Computed values

Q: What does r²SCAN+D4 give for ordered CsK$_{0.5}$Rb$_{0.5}$As$_{3}$ in Fmm2 (remark: doubtful: the cell and its end members may not have kept one structure)?
A: The energy of mixing ΔE$_{mix}$ (reference states: CsRbAs$_{3}$ and CsKAs$_{3}$, both in space group Fmmm) is 1.944 meV per atom.